DFT results

formula	symmetry	case	theory	result	measured
Mg6SO3Se2	P1	+2% biaxial strain in the (100) plane	PBEsol	lowest Γ-point phonon frequency excluding acoustic modes (imaginary reported as negative) 67.31 1/cm; orientationally averaged electronic relative permittivity ε_r,∞ 4.549; static refractive index n(0) averaged over directions 2.133	-
Nb2PdSi2	Immm	+1.5% [100] uniaxial strain, lateral dimensions fixed	PBEsol	lowest Γ-point phonon frequency excluding acoustic modes (imaginary reported as negative) 112.0 1/cm	-
Zr2AuC	R-3m	-	MACE-MPA-0 (machine-learned potential)	lowest Γ-point phonon frequency excluding acoustic modes (imaginary reported as negative) 71.32 1/cm	-
PtPd2Cu	Cmmm	-	EAM (force field)	lowest Γ-point phonon frequency excluding acoustic modes (imaginary reported as negative) 73.26 1/cm	-
Cr2Mn3Al	P4/mmm	at 5 GPa	PBEsol	lowest Γ-point phonon frequency excluding acoustic modes (imaginary reported as negative) 113.0 1/cm	-
MgCdO2	R3m	at 8 GPa	r²SCAN+D3(BJ)	lowest Γ-point phonon frequency excluding acoustic modes (imaginary reported as negative) 64.35 1/cm	-
YClBr2	C2/m	+0.75% biaxial strain in the (001) plane	r²SCAN+D3(BJ)	lowest Γ-point phonon frequency excluding acoustic modes (imaginary reported as negative) 41.32 1/cm	-
ordered PbS0.8Se0.2	C2/m	-	PET-OMat-S (machine-learned potential)	lowest Γ-point phonon frequency excluding acoustic modes (imaginary reported as negative) 29.46 1/cm	-
SiO2	Cc	+0.8% biaxial strain in the (010) plane	r2SCAN	lowest Γ-point phonon frequency excluding acoustic modes (imaginary reported as negative) 39.80 1/cm; orientationally averaged electronic relative permittivity ε_r,∞ 2.125; static refractive index n(0) averaged over directions 1.458	unstrained SiO2 (amorphous): electronic permittivity = 2.13; unstrained SiO2 (tridymite, Cc): refractive index = 1.47 (at 589 nm, average over directions)
Cd2La2Sb2N	I4/mmm	-	PBEsol	lowest Γ-point phonon frequency excluding acoustic modes (imaginary reported as negative) 44.37 1/cm	-
GaP	P63/mmc	at 2 GPa	PET-OMat-S (machine-learned potential)	lowest Γ-point phonon frequency excluding acoustic modes (imaginary reported as negative) 64.65 1/cm	-
SrMg2As2	I4/mmm	-	PBEsol+D3(BJ)	lowest Γ-point phonon frequency excluding acoustic modes (imaginary reported as negative) 73.28 1/cm; energy at which optical absorption first reaches 10 per micrometre 1.750 eV; R at 589 nm 45.14 %; refractive index at a wavelength of 589 nm 4.378; k (589 nm) 1.731; refractive index at a wavelength of 193 nm 0.947	-
TiGaB	P-6m2	ε_biax = -0.5% in the (0001) plane	r2SCAN	lowest Γ-point phonon frequency excluding acoustic modes (imaginary reported as negative) 58.68 1/cm	-
Nb2AgC	R-3m	-	PBEsol	lowest Γ-point phonon frequency excluding acoustic modes (imaginary reported as negative) 74.60 1/cm	-
Na2GeN2	I4/mmm	-	PET-OMat-S (machine-learned potential)	lowest Γ-point phonon frequency excluding acoustic modes (imaginary reported as negative) 106.2 1/cm	-
KMgCuS2	P2/c	at 3 gigapascals	HSE06	lowest Γ-point phonon frequency excluding acoustic modes (imaginary reported as negative) 42.87 1/cm	-
B2Al4P5As	P3m1	-	N12	lowest Γ-point phonon frequency excluding acoustic modes (imaginary reported as negative) 60.35 1/cm	-
ordered Ca2NCl0.5I0.5	R-3m	-	PET-OMat-S (machine-learned potential)	lowest Γ-point phonon frequency excluding acoustic modes (imaginary reported as negative) 62.09 1/cm; mean κ_lat (T = 300 K) 3.430 W/m-K; phonon thermal conductivity perpendicular to the c-axis at 300 K 4.471 W/m-K; c-axis lattice thermal conductivity at 300 K 1.349 W/m-K; isotopically pure lattice thermal conductivity κ_pure at 300 K, averaged over x, y and z 3.463 W/m-K	-
Ti3STe5	P3m1	-	rVV10	lowest Γ-point phonon frequency excluding acoustic modes (imaginary reported as negative) 20.56 1/cm	-
HgZnTe2	P-4m2	-1.5% biaxial strain in the (001) plane	PBEsol	lowest Γ-point phonon frequency excluding acoustic modes (imaginary reported as negative) 30.45 1/cm; mean κ_lat (T = 300 K) 2.230 W/m-K; phonon thermal conductivity perpendicular to the c-axis at 300 K 2.420 W/m-K; c-axis lattice thermal conductivity at 300 K 1.851 W/m-K; isotopically pure lattice thermal conductivity κ_pure at 300 K, averaged over x, y and z 2.249 W/m-K	-
MgIrZn2	I-4m2	-	PET-OMat-S (machine-learned potential)	lowest Γ-point phonon frequency excluding acoustic modes (imaginary reported as negative) 108.1 1/cm	-
Ta5Ru	C2/m	-	PET-OMat-S (machine-learned potential)	lowest Γ-point phonon frequency excluding acoustic modes (imaginary reported as negative) 113.0 1/cm	-
RuCu2Al	F-43m	-	PBEsol	lowest Γ-point phonon frequency excluding acoustic modes (imaginary reported as negative) 174.2 1/cm	-
Au2HgPbTe4	I-42m	-	MACE-MPA-0 (machine-learned potential)	lowest Γ-point phonon frequency excluding acoustic modes (imaginary reported as negative) 18.93 1/cm	-